| formula | method | remark | result |
|---|---|---|---|
| body-centered tetragonal In(101)/trigonal Sb2Te(0001) interface | r2SCAN+rVV10 | - | work of separation 0.536 J/m²; shortest distance across 3.05 Å; contact potential -0.318 eV |
| P21/m HfSe3(001) on P63mc GaN(11-20) | r2SCAN+rVV10 | - | work of separation 0.399 J/m²; shortest distance across 3.04 Å; interface dipole -0.600 eV |
| delafossite CuCrO2(11-20)/orthorhombic Li2PdO2(011) interface | r2SCAN+rVV10 | - | work of separation 1.77 J/m²; shortest distance across 1.83 Å; interface dipole 1.59 eV |
| tetragonal Ba3SiO5(112)/orthorhombic Sc2S3(001) interface | r2SCAN+rVV10 | - | work of separation 1.57 J/m²; shortest distance across 1.91 Å; interface dipole -4.29 eV |
| cubic TiN(100)/anti-Ruddlesden–Popper Ca4Bi2O(001) interface | r2SCAN+rVV10 | this method failed a lab check: work of separation | work of separation 0.712 J/m² |
| rock-salt KI(100)/monoclinic ZnWO4(110) interface, lattice match 2 | r2SCAN+rVV10 | - | work of separation 0.533 J/m²; shortest distance across 2.61 Å; interface dipole -2.12 eV |
| bcc Ta(110)/cubic HfN(100) interface, lattice match 2 | r2SCAN+rVV10 | - | work of separation 3.02 J/m²; shortest distance across 2.31 Å; contact potential 2.79 eV |
| C15 MgCu2(111)/tetragonal Ca3BN3(110) interface | r2SCAN+rVV10 | this method failed a lab check: work of separation | work of separation 1.60 J/m² |